DFT results

formula & system & theory & remark & result \\
\hline
a-SiO$_{2}$ surface, OH coverage 4.1 nm⁻² & etch step (*O)3Si(OH) + HCl(g) → (*O)3SiCl + H2O(g) (HCl replacing OH), starting geometry around one Si atom: Si-O bonds of 1.60, 1.63, 1.64 and 1.64 Å, in a cell of 1.45 nm² & ωB97M-V//r2SCAN+rVV10 & not checked against measurements; one patch of a glass that a learned potential made; one site of one small amorphous model; the surface is metastable, as it has a lower form & initial-state adsorption energy E$_{ads}$ (negative values indicate binding) -0.33 eV; reaction energy from the separated reactants to the separated products 0.25 eV; reaction energy from the separated reactants to the separated products, at the best site found 0.20 eV; reaction energy before product desorption, relative to the separated reactants 0.04 eV; energy change on desorption of the gaseous product 0.21 eV \\
Si(001)-(2×1) with all other surface sites capped by Cl & reaction SiCl2(g) → SiCl2* (addition to dangling bonds; the Si atom bridges the two sites) at the two atoms of one dimer (bare Si and bare Si), slab model with a 2.36 nm² lateral cell & r2SCAN+rVV10 & - & length after reaction of the shorter of the two Si-Si bonds formed 2.33 Å; newly formed Si–Si bond length in the product (longer of two) 2.33 Å \\
non-polar orthorhombic Hf$_{0.5}$Zr$_{0.5}$O$_{2}$ (space group Pbcn) co-doped with 6.25 cat.% Ga and 6.25 cat.% Ta & fully relaxed, single Hf$_{14}$Zr$_{14}$Ga$_{2}$Ta$_{2}$O$_{64}$ SQS & HSE06 on r2SCAN+rVV10 geometries & not checked against measurements & highest occupied energy level vs. that of the polar Pca2_1 polymorph, aligned on the anions -0.32 eV; anion-aligned conduction band edge, with the polar Pca21 phase's conduction band edge as zero 0.06 eV \\
initially bare amorphous InGaZnO$_{4}$ surface after substitution of 2 Cl for each of 7.7 O atoms per nm² & reaction O(surface) + 2 HCl(g) → 2 Cl(surface) + H2O(g), periodic surface cell, 1.16 nm² in area & rev-vdW-DF2//r2SCAN+rVV10 & not checked against measurements; a rebuilt layer, which a real surface needn't reach; one patch of a glass that a learned potential made & mean reaction energy between zero coverage and this coverage -1.70 eV; coverage-averaged reaction energy, 6.0 nm⁻² → this coverage -1.08 eV \\